Computed values

e + MoCl4(OH) → OH + MoCl4+ + 2e (dissociative ionization, gas phase) by CCSD(T)//ωB97X-D3(BJ) (remark: not checked against measurements; some of this molecule's thresholds have a large triples correction) → thermochemical onset at 0 K 11.36 eV